According to GGA-PBEsol, an α-In2Se3-type monolayer of In2Se3 at the transition state of uniform reversal with its dipole like the polar form's (the polar form is taken with its fourfold metal below and sixfold above, in an applied vertical field D/ε0, positive upward, atoms held fixed) (remark: not checked against measurements) has an energy relative to the polar phase under an electric field of -2 V/nm of 46.11 meV per 5-atom cell, an energy relative to the polar phase under an electric field of -1 V/nm of 43.34 meV per 5-atom cell, an energy relative to the polar phase under an electric field of -0.4 V/nm of 41.72 meV per 5-atom cell, an energy relative to the polar phase under an electric field of 0 V/nm of 40.67 meV per 5-atom cell, an energy relative to the polar phase under an electric field of 0.4 V/nm of 39.63 meV per 5-atom cell and an energy relative to the polar phase under an electric field of 1 V/nm of 38.10 meV per 5-atom cell.
At the DFT-LDA level, an α-In2Se3-type monolayer of Ga2Se3 at the transition state of uniform reversal with its dipole like the polar form's (the polar form is taken with its fourfold metal below and sixfold above, in an applied vertical field D/ε0, positive upward, atoms held fixed) (remark: not checked against measurements) shows an energy relative to the polar phase under an electric field of -2 V/nm of 106.76 meV per 5-atom cell, an energy relative to the polar phase under an electric field of -1 V/nm of 99.80 meV per 5-atom cell, an energy relative to the polar phase under an electric field of -0.4 V/nm of 95.61 meV per 5-atom cell, an energy relative to the polar phase under an electric field of 0 V/nm of 92.82 meV per 5-atom cell, an energy relative to the polar phase under an electric field of 0.4 V/nm of 90.01 meV per 5-atom cell and an energy relative to the polar phase under an electric field of 1 V/nm of 85.81 meV per 5-atom cell.